Simulation summary

## SiO₂ film on the Si(001) substrate in model 3, Si atom (bonded to 1 F at 1.58 Å and 3 O at 1.60 to 1.62 Å; bonded to the added F; 3.8 Å into the amorphous SiO2 from the interface) at an O dangling bond (backed by one Si) with F in place of the O (charge 0; 5.4 Å into the amorphous SiO2 from the interface) in a stack
r2SCAN ΔSCF on HSE06 geometries results
remark: atoms' shifts narrowly missed their lab check; one small model of the interface; the frozen core made Si's shifts 12% too large in test molecules; includes this model's interface dipole
Si 2p XPS chemical shift from the mean binding energy inside the defect-free silicon: 4.52 eV